DFT results

compound	symmetry	theory	average volume per atom [Å^3/atom]
tetragonal Li$_4$OI$_2$	No. 139	MACE-MPA-0+D3(BJ) (machine-learned potential)	18.0